Computed values

According to ωB97M-V//r2SCAN+rVV10, the etch step (*O)2SiF2 + HF(g) + NH3(g) → (*O)SiF3 + *OH + NH3(g) (HF breaking the Si-O back bond, with NH3 as the proton's relay) on a-SiO2 surface, OH coverage 4.1 nm⁻² (at a site where one Si atom starts bonded to F at 1.58, F at 1.58, O at 1.59, O at 1.61 Å, 1.45 nm² cell) (remark: r2SCAN+rVV10 missed its lab check on barriers; a barrierless path may exist; a higher saddle may lie on the way; one patch of a glass that a learned potential made; one site of one small amorphous model; the reference surface relaxed to a lower form; the saddle covers only a later part of the step; the surface is metastable, as it has a lower form) has an activation barrier relative to the initial state of 0.85 eV and a transition state energy with respect to the separated reactants of -0.97 eV.